DFT results

YRuSi3 (I4mm) by anisotropic Eliashberg theory in PBEsol => critical temperature within the anisotropic Migdal–Eliashberg formalism 2.4 K
Pb3Sn2 (Cmcm) by anisotropic Eliashberg theory in PBEsol => critical temperature within the anisotropic Migdal–Eliashberg formalism 5.4 K
Li₃PtGe₃ (P4̄m2, #115) by anisotropic Eliashberg theory in PBEsol => critical temperature within the anisotropic Migdal–Eliashberg formalism 0.0 K